First-principles data

GGA-PBEsol run on Be3 Se5 Te1 Zn3 (P3m1) (remark: doubtful) finished: εs = 9
N12 run on Ge1 N2 Zn1 (I-42d) finished: εs = 10